Computed values

| crystal | space group | case | method | remark | CTL (0/-1) referenced to the valence band edge, cell volume changed hydrostatically by -1.5% [eV] | CTL (0/-1) referenced to the valence band edge, cell volume changed hydrostatically by +1.5% [eV] | thermodynamic transition level ε(0/-1) relative to the valence band maximum under -2% biaxial strain in the (001) plane [eV] | defect level E(0/-1) − E$_v$ in the most stable orientation, uniaxially stressed along [100] to -1% strain [eV] | defect level E(0/-1) − E$_v$ in the most stable orientation, uniaxially stressed along [100] to +1% strain [eV] |
|---|---|---|---|---|---|---|---|---|---|
| quartz (SiO$_2$) | P3$_2$21 | $\mathrm{Mg_{Si}}$–$\mathrm{K_{i}}$, charge-state-specific ground-state geometry | HSE06 | the supercell may bias an open shell's anisotropy; depends on the cell's size; not checked against measurements | 2.203 | 2.153 | 2.225 | 2.180 | 2.166 |